Simulation summary

| formula | symmetry | method | result |
|---|---|---|---|
| LiGaSeS | Cm | PET-OMAD-S (machine-learned potential) | shear modulus (Hill average) 15.91 GPa; Young's modulus (Hill average) 41.88 GPa; highest zone-centre vibration of the computed cell 492.3 cm⁻¹; energy of mixing from LiGaS2 and LiGaSe2 in the R3m structure 4.695 meV/atom; Poisson's ratio (Hill average) 0.316; longitudinal speed of sound in a polycrystal 4.016 km/s |
| HgZn7Se8 | Pm | Stillinger-Weber (force field) | shear modulus (Hill average) 27.36 GPa; Young's modulus (Hill average) 71.99 GPa; highest zone-centre vibration of the computed cell 333.1 cm⁻¹ |
| Ga2Li2SeTe3 | Fmm2, orthorhombic | GGA-PBEsol | shear modulus (Hill average) 13.01 GPa; Young's modulus (Hill average) 34.65 GPa; highest zone-centre vibration of the computed cell 373.3 cm⁻¹; energy of mixing from LiGaSe2 and LiGaTe2 in the P-4m2 structure 5.234 meV/atom; Poisson's ratio (Hill average) 0.331; longitudinal speed of sound in a polycrystal 3.329 km/s |
| Li2TaNbO6 | R3 | MACE-MPA-0+D3(BJ) (machine-learned potential) | shear modulus (Hill average) 76.27 GPa; Young's modulus (Hill average) 188.6 GPa; energy of mixing from LiNbO3 and LiTaO3 in the R3c structure -6.309 meV/atom; Poisson's ratio (Hill average) 0.236; longitudinal speed of sound in a polycrystal 6.076 km/s; transverse speed of sound in a polycrystal 3.571 km/s |
| CuAu-ordered Ga2AsP | P-4m2 | r²SCAN | shear modulus (Hill average) 51.38 GPa; Young's modulus (Hill average) 127.5 GPa; energy of mixing from GaAs and GaP in the F-43m structure 7.192 meV/atom; Poisson's ratio (Hill average) 0.241; longitudinal speed of sound in a polycrystal 5.660 km/s; transverse speed of sound in a polycrystal 3.307 km/s |
| AuGaS3 | Cc, monoclinic | PET-MAD-S 1.6 (machine-learned potential) | shear modulus (Hill average) 19.90 GPa; Young's modulus (Hill average) 49.31 GPa; highest zone-centre vibration of the computed cell 353.2 cm⁻¹; Poisson's ratio (Hill average) 0.239; longitudinal speed of sound in a polycrystal 3.236 km/s; transverse speed of sound in a polycrystal 1.895 km/s |
| ordered Mg0.75Zn0.25Se | Pm-3m, cubic | SevenNet-l3i5 (machine-learned potential) | shear modulus (Hill average) 33.53 GPa; Young's modulus (Hill average) 86.24 GPa; elastic constant C11 107.3 GPa; elastic constant C12 47.15 GPa; elastic constant C44 36.03 GPa |
| ordered NbAs0.5P0.5 | Imm2, orthorhombic | PET-OMat-S (machine-learned potential) | shear modulus (Hill average) 95.44 GPa; Young's modulus (Hill average) 241.6 GPa; Poisson's ratio (Hill average) 0.266; longitudinal speed of sound in a polycrystal 6.486 km/s; transverse speed of sound in a polycrystal 3.663 km/s; elastic Debye temperature 471.5 K |
| HfS4Si4Zr3 | I4mm, tetragonal | PET-MAD-S 1.6+D3(BJ) (machine-learned potential) | shear modulus (Hill average) 87.88 GPa; Young's modulus (Hill average) 214.8 GPa; highest zone-centre vibration of the computed cell 389.9 cm⁻¹; energy of mixing from ZrSiS and HfSiS in the P4/nmm structure -1.083 meV/atom; Poisson's ratio (Hill average) 0.222; longitudinal speed of sound in a polycrystal 6.542 km/s |
| Pb2SnSr | P4/mmm, tetragonal | MACE-MPA-0 (machine-learned potential) | shear modulus (Hill average) 17.34 GPa; Young's modulus (Hill average) 44.35 GPa; highest zone-centre vibration of the computed cell 114.1 cm⁻¹; Poisson's ratio (Hill average) 0.279; longitudinal speed of sound in a polycrystal 2.611 km/s; transverse speed of sound in a polycrystal 1.446 km/s |
| CGePb2 | R3m, rhombohedral | SevenNet-l3i5 (machine-learned potential) | shear modulus (Hill average) 10.30 GPa; Young's modulus (Hill average) 28.53 GPa; elastic constant C11 58.54 GPa; elastic constant C12 32.29 GPa; elastic constant C13 34.23 GPa; elastic constant C33 55.68 GPa |
| Ga8S5SeTe2 | P3m1, trigonal | PET-OMat-S+D3(BJ) (machine-learned potential) | shear modulus (Hill average) 17.99 GPa; Young's modulus (Hill average) 45.28 GPa; elastic constant C11 89.19 GPa; elastic constant C12 23.38 GPa; elastic constant C13 11.59 GPa; elastic constant C33 37.84 GPa |
| GeO8SiSnZr | Pmmm, orthorhombic | SevenNet-0 (machine-learned potential) | shear modulus (Hill average) 96.32 GPa; Young's modulus (Hill average) 250.1 GPa; highest zone-centre vibration of the computed cell 849.2 cm⁻¹; Poisson's ratio (Hill average) 0.298; longitudinal speed of sound in a polycrystal 7.796 km/s; transverse speed of sound in a polycrystal 4.179 km/s |
| AsGa2N | P-4m2, tetragonal | r2SCAN+D4 | shear modulus (Hill average) 63.80 GPa; Young's modulus (Hill average) 161.6 GPa; energy of mixing from GaAs and GaN in the F-43m structure 342.8 meV/atom; Poisson's ratio (Hill average) 0.266; longitudinal speed of sound in a polycrystal 5.869 km/s; transverse speed of sound in a polycrystal 3.312 km/s |
| ordered Cd0.25Hg0.75Te | P-43m, cubic | PET-MAD-S 1.6 (machine-learned potential) | shear modulus (Hill average) 9.06 GPa; Young's modulus (Hill average) 25.20 GPa; energy of mixing from CdTe and HgTe in the F-43m structure 0.323 meV/atom; Poisson's ratio (Hill average) 0.391; longitudinal speed of sound in a polycrystal 2.653 km/s; transverse speed of sound in a polycrystal 1.125 km/s |
| Al3As3Ga2Sb2 | Cm, monoclinic | PET-OMAD-S (machine-learned potential) | shear modulus (Hill average) 31.74 GPa; Young's modulus (Hill average) 80.42 GPa |